Calculated properties

A F_O center in theta-alumina (charge 0, spin 1/2, on the O site with 3 Al at a mean 1.79 Å, about Cs symmetry, nucleus: Al with 3 O at 1.75 to 1.81 Å and 1 F at 1.97 Å, with the most spin, mean of 2 alike) was studied in PBEsol on HSE06 geometries (remark: this charge is never the stable one), where its quadrupole coupling constant C_Q(²⁷Al) equals 15.9 MHz and its atomic spin population (Voronoi partitioning) equals 0.261 electrons.